With r²SCAN, we obtain for a substitutional gold impurity at the indium site (Au_In) in zinc blende indium(III) arsenide (space group F-43m) (charge-neutral, N↑ − N↓ = 2) (remark: the host's gap nearly or wholly closes in this functional; sensitive to a small gap between the defect's levels) an Au–As stretching force constant for the nearest As atom of 4.5 eV/Å² and a k_stretch(Au–As) for the 2nd–4th closest As atoms to Au of 3.4 eV/Å².